Computed values

According to RPA@r²SCAN, the potassium aluminum bismuth hydride KAlBiH in P3m1 has a formation energy per atom of -0.37 eV atom⁻¹.